1. reactant complex of the gas-phase abstraction Cu(P(CH3)3)(acac) + O → Cu(P(CH2)(CH3)2)(acac) + OH, triplet; acac: acetylacetonate: ωB97X-D3(BJ) S − ΣS(free reactants) at 298 K, 1 bar -119.2 J/(mol K), additional inter-reactant Cu–O bond distance 1.83 angstrom, bond order (Mayer) of the additional Cu···O bonding interaction between the reactants 0.86, overall charge on the first reactant's atoms by Hirshfeld (stockholder) partitioning 0.40 e, fragment spin population of reactant 1 0.91
2. the reactant complex of the gas-phase abstraction Rh(MeCp)(chd) + OH → Rh(cyclo[CH2CHCHCHCHCH])(MeCp) + H2O, doublet; chd: 1,3-cyclohexadiene: ωB97X-D3(BJ) S − ΣS(free reactants) at 298 K, 1 bar -136.9 J/(mol K), additional inter-reactant Rh–O bond distance 1.94 angstrom, bond order (Mayer) of the additional Rh···O bonding interaction between the reactants 0.83, overall charge on the first reactant's atoms by Hirshfeld (stockholder) partitioning 0.28 e, fragment spin population of reactant 1 0.85
3. product complex formed when Ti(CH3CH(CH3)O)4 is silylated by SiH4 in the gas phase to Ti(CH3CH(CH3)O)3(SiH3) and CH3CH(CH3)OH, singlet spin state: ωB97X-D3(BJ) S − ΣS(free reactants) at 298 K, 1 bar -135.8 J/(mol K), overall charge on the first reactant's atoms by Hirshfeld (stockholder) partitioning 0.02 e
4. an intermediate of the gas-phase ligand exchange YCp3 + Al(CH3)3 → Y(CH3)Cp2 + Al(CH3)2Cp, singlet, with both the old and the new bonds: ωB97X-D3(BJ) S − ΣS(free reactants) at 298 K, 1 bar -189.7 J/(mol K), overall charge on the first reactant's atoms by Hirshfeld (stockholder) partitioning 0.13 e
5. reactant adduct of the vapor-phase abstraction step CoCl2 + SiCl3 → CoCl + SiCl4, triplet spin state: ωB97X-D3(BJ) S − ΣS(free reactants) at 298 K, 1 bar -157.7 J/(mol K), additional inter-reactant Co–Si bond distance 2.32 angstrom, bond order (Mayer) of the additional Co···Si bonding interaction between the reactants 0.72, overall charge on the first reactant's atoms by Hirshfeld (stockholder) partitioning -0.12 e, fragment spin population of reactant 1 2.24
6. pre-reactive complex for gas-phase ligand exchange between TiH3F and BH3 to form TiH4 and BH2F, singlet spin state: ωB97X-D3(BJ) S − ΣS(free reactants) at 298 K, 1 bar -142.4 J/(mol K), additional inter-reactant Ti–B bond distance 2.12 angstrom, bond order (Mayer) of the additional Ti···B bonding interaction between the reactants 0.61, additional inter-reactant Ti–H bond distance 1.93 angstrom, bond order (Mayer) of the additional Ti···H bonding interaction between the reactants 0.29, additional inter-reactant H–B bond distance 1.25 angstrom
7. entrance-channel complex for gas-phase formation of WO(GeH2Cl)Cl3 from WOCl4 and GeH2 by insertion, singlet spin state: ωB97X-D3(BJ) S − ΣS(free reactants) at 298 K, 1 bar -150.8 J/(mol K), additional inter-reactant W–H bond distance 1.82 angstrom, bond order (Mayer) of the additional W···H bonding interaction between the reactants 0.53, overall charge on the first reactant's atoms by Hirshfeld (stockholder) partitioning -0.04 e
8. product complex of the gas-phase ligand exchange SiH2I2 + Al(N(CH3)2)3 → SiHI2N(CH3)2 + AlH(N(CH3)2)2, singlet spin state: ωB97X-D3(BJ) S − ΣS(free reactants) at 298 K, 1 bar -209.3 J/(mol K), additional inter-reactant Si–N bond distance 2.02 angstrom, bond order (Mayer) of the additional Si···N bonding interaction between the reactants 0.64, overall charge on the first reactant's atoms by Hirshfeld (stockholder) partitioning -0.26 e
9. Ga(C2H5)3···CH3CH2OH precursor complex on the gas-phase protolysis pathway to Ga(CH3CH2O)(C2H5)2 + C2H6, singlet spin state: ωB97X-D3(BJ) S − ΣS(free reactants) at 298 K, 1 bar -163.2 J/(mol K), overall charge on the first reactant's atoms by Hirshfeld (stockholder) partitioning -0.23 e
10. encounter complex of GaF3 and (CH3)2NNH2 in the gas-phase protolysis yielding Ga(CH3N(CH3)NH)F2 and HF, singlet spin state: ωB97X-D3(BJ) S − ΣS(free reactants) at 298 K, 1 bar -169.2 J/(mol K), overall charge on the first reactant's atoms by Hirshfeld (stockholder) partitioning -0.39 e
11. the reactant complex of the gas-phase abstraction YCl3 + CH3 → YCl2 + CH3Cl, doublet: ωB97X-D3(BJ) S − ΣS(free reactants) at 298 K, 1 bar -100.6 J/(mol K), additional inter-reactant Y–C bond distance 2.68 angstrom, bond order (Mayer) of the additional Y···C bonding interaction between the reactants 0.34, overall charge on the first reactant's atoms by Hirshfeld (stockholder) partitioning -0.24 e, fragment spin population of reactant 1 0.15